Simulation summary

Si3CGe2 (P3m1), neutral copper interstitial, relative to the pure elements, supercell of 24 atoms
functional: PET-MAD-S 1.6 (machine-learned potential)
formation energy: 1.1 eV